DFT results

compound & space group & case & method & remark & surface energy per unit area [J/m^2] & experiment \\
\hline
alpha-MgH2 & - & (100) surface, film thickness 13.5 Å & r2SCAN+D3(BJ) & doubtful: it includes the strain energy of another functional's geometry & 0.79 & - \\
delta-TiH2 & - & (110) surface, film thickness 7.7 Å & PET-OMAD-S (machine-learned potential) & - & 1.76 & - \\
Cu2As & P4/nmm & (100) surface, 9.4 Å film & PET-OMat-S (machine-learned potential) & - & 0.81 & - \\
hcp Rh & - & (0001) surface, film thickness 6.6 Å & PET-MAD-S 1.6 (machine-learned potential) & - & 2.35 & - \\
BaSn & Cmcm & (001) surface, 14.2 Å film & GGA-PBE & - & 0.48 & - \\
Li2ZnGeO4 & C2/m & (010) surface, film thickness 7.3 Å & GGA-PBEsol & - & 1.28 & - \\
Pb4S2SeTe & R3m & (11-20) surface, 6.6 Å film & PET-OMAD-S (machine-learned potential) & - & 0.53 & - \\
CoNiGeSi & Pmc21 & (010) surface, film thickness 5.9 Å & r²SCAN & doubtful: it includes the strain energy of another functional's geometry & 2.15 & - \\
chalcopyrite CdGeAs2 & I-42d & (110) surface, 8.4 Å film & GGA-PBEsol & - & 0.57 & - \\
hcp Au & P63/mmc & (10-10) surface, 5.0 Å film & r²SCAN & doubtful: it includes the strain energy of another functional's geometry & 0.74 & Au (Fm-3m): mean surface energy 1.4 J/m² (solid-vapor) \\
ordered Zr0.5Hf0.5O2 & P2/c & (001) surface, film thickness 7.9 Å & GGA-PBEsol & - & 1.28 & - \\
BaPtSi3 & I4mm & (100) surface, 4.4 Å film & GGA-PBEsol & - & 0.97 & - \\
SrCu2N2 & P2/m & (110) surface, 10.0 Å film & GGA-PBEsol & - & 0.18 & - \\
PtNiAl2 & Pmmm & (110) surface, 6.4 Å film & GGA-PBE & - & 1.25 & - \\
CuAl3 & R-3m & (010) surface, 8.4 Å film & PET-OMat-S (machine-learned potential) & - & 1.01 & - \\
Ga5P2As3 & R3m & (11-20) surface, 5.9 Å film & GGA-PBE & doubtful: it includes the strain energy of another functional's geometry & 0.65 & - \\